Calculated properties

Task: estimate the HSEsol result for alpha-NaFeO2-type SrHfN2 (space group R-3m).
Answer: formation energy from the elements -1.55 eV/atom

Q: What does r2SCAN give for the (112) YAlO3 surface (space group #62)?
A: The surface formation energy is 1.66 J/m².

Q: What does r2SCAN give for the (211) ScHfRh2 surface (space group #225)?
A: The surface formation energy is 1.79 J/m².

Task: estimate the r2SCAN result for the (31-1) Nb2O3 surface (space group #15).
Answer: surface formation energy 1.60 J/m²

Task: estimate the HSE06 result for CaZn4Se5 (space group #156).
Answer: formation energy from the elements -1.03 eV/atom

Q: What does r2SCAN give for pyrite-type ZnSe2?
A: The K0 is 66 GPa.

Task: estimate the r2SCAN result for Fe4CoAl (space group #123).
Answer: middle principal plasma frequency normalised by the highest 0.99, solar absorptance of a flat surface 38 %, luminous transmittance in daylight (10 nm film) 25 %, negative of the ratio of the real to the imaginary part of the permittivity at 633 nm 0.15, optical reflectance for 633 nm light 55 % and polarization-dependent reflectance difference (633 nm) 3 points

Task: estimate the ensemble Monte Carlo (on r2SCAN's valleys corrected by HSE06, with an input set by hand) result for MgHfN2 (space group I41/amd) (bands: hse06, direction: fastest, kelvin: 300, field: 300, length: 50, mass: 0.228) (remark: with an input chosen by hand).
Answer: peak electron drift velocity 2.47 10⁷ cm/s, field E at which electron vd reaches 90% of v_max 220 kV/cm, threshold field Eth for peak electron velocity 330 kV/cm, relative decrease in electron velocity between the peak-velocity field and twice that field 25 %, v_drift (electrons, F = 300 kV/cm) 2.45 10⁷ cm/s and electron ⟨E⟩ at 300 kV/cm 0.237 eV

Q: What does HSE06 give for Cu2HgSiS4 (space group I-42m)?
A: The calculated minimum direct energy gap is 1.57 eV and the calculated band gap including spin-orbit coupling is 1.55 eV.

Task: estimate the derived from AMSET without the carriers' screening of phonons (r2SCAN's bands fitted to HSE06's, with spin-orbit coupling), and from the phonons' Boltzmann equation (r2SCAN+rVV10) result for CdBe2Se3 (space group #43).
Answer: p-type zT_max at 600 K with κ_lat extrapolated from 300 K 0.111

Q: What does HSE06 give for Bi4O4Se3 (space group Amm2)?
A: The calculated electronic band gap is 1.23 eV.

Task: estimate the DD-RSH-CAM with spin-orbit coupling result for fergusonite LuTaO4 (space group #15).
Answer: calculated bandgap difference (lowest direct − fundamental, DD-RSH-CAM) 0.14 eV

Task: estimate the AMSET (on r2SCAN's bands) result for o-Zr3N4.
Answer: electron mobility in the photodiode 29.2 cm²/Vs and hole mobility in the photodiode 68.4 cm²/Vs

Q: What does r2SCAN give for the (001) surface of Zn5In2S8 (space group P2)?
A: The surface formation energy is 0.64 J/m².

Q: What does r2SCAN give for YbRu (space group Pm-3m)?
A: The net spin moment is 0.00 μB/atom.

Task: estimate the r2SCAN+rVV10 result for Cs2SnO2 (space group #2).
Answer: cell volume per atom 27.3 Å³ per atom

Q: What does r2SCAN give for SmGaSb2 (space group C2221)?
A: The formation energy from the elements is -0.75 eV/atom.

Task: estimate the r2SCAN result for Ti2Ge (space group #140).
Answer: ρph(300 K) along the best-conducting direction (r2SCAN) 17.25 μΩ cm, r2SCAN electrical resistivity anisotropy ratio (max/min) 2.31, phonon contribution to the resistivity at 77 K (Ziman formula, r2SCAN meta-GGA) 3.16 μΩ cm, phonon-limited temperature coefficient of resistivity α (r2SCAN, 300 K) 0.382 % per K, Drude mean free time of electrons at 300 K from the r2SCAN functional 15.2 fs and Drude plasma frequency calculated with r2SCAN 3.41 eV

Task: estimate the r2SCAN, with independent particles result for AgZn6Ga6 (space group #71).
Answer: optical constant k of the film at 365 nm 4.05 and n_film(365 nm) 0.84

Task: estimate the r2SCAN result for Sc6Se5 (space group C2/m).
Answer: lowest principal value of ρe-ph at 300 K from r2SCAN with any correction for spin-orbit interaction 106.05 μΩ cm and phonon-limited resistivity–density product at 300 K 534.5 μΩ cm g/cm³

Task: estimate the HSEsol result for wurtz-stannite Cu2MgSiSe4.
Answer: calculated electronic band gap 2.14 eV

Q: What does r2SCAN+rVV10 give for the (010) Ru2Si surface (space group #62)?
A: The surface formation energy is 2.73 J/m².

Q: What does r2SCAN give for Pt7In (space group #225)?
A: The net spin moment is 0.00 μB/atom.

Q: What does r2SCAN+rVV10 give for Mg2CdBi2 (space group #156)?
A: The cell volume per atom is 27.8 Å³ per atom.